Calculated properties

L12 ScAl3 in Pm-3m by r2SCAN, for the best-conducting or the mean polarisation (remark: above a zero of ε1 at 1.08 eV that is too damped to count) -> lowest plasmon energy ħω_p (highest-conductivity or averaged polarization) 15.54 eV
T2-V5SiB2 by r2SCAN, for the best-conducting or the mean polarisation (remark: above a zero of ε1 at 0.42 eV that is too damped to count) -> lowest plasmon energy ħω_p (highest-conductivity or averaged polarization) 22.36 eV
platinum dibismuthide (PtBi2) in No. 157 by r2SCAN, for the best-conducting or the mean polarisation (remark: above a zero of ε1 at 0.68 eV that is too damped to count) -> lowest plasmon energy ħω_p (highest-conductivity or averaged polarization) 12.09 eV
Pr2AgSi3 in No. 44 by r2SCAN, for the best-conducting or the mean polarisation (remark: above a zero of ε1 at 0.82 eV that is too damped to count) -> lowest plasmon energy ħω_p (highest-conductivity or averaged polarization) 13.93 eV
AlTa3N4 in Pm-3m by r2SCAN, for the best-conducting or the mean polarisation (remark: above a zero of ε1 at 4.10 eV that is too damped to count) -> lowest plasmon energy ħω_p (highest-conductivity or averaged polarization) 16.00 eV
MoNiP in No. 189 by r2SCAN, for the best-conducting or the mean polarisation (remark: above a zero of ε1 at 0.32 eV that is too damped to count) -> lowest plasmon energy ħω_p (highest-conductivity or averaged polarization) 23.77 eV
Y3Cu4Si4 in Immm by r2SCAN, for the best-conducting or the mean polarisation (remark: above a zero of ε1 at 1.06 eV that is too damped to count) -> lowest plasmon energy ħω_p (highest-conductivity or averaged polarization) 15.77 eV
LaMnPN in No. 129 by r2SCAN, for the best-conducting or the mean polarisation (remark: above a zero of ε1 at 0.45 eV that is too damped to count) -> lowest plasmon energy ħω_p (highest-conductivity or averaged polarization) 15.47 eV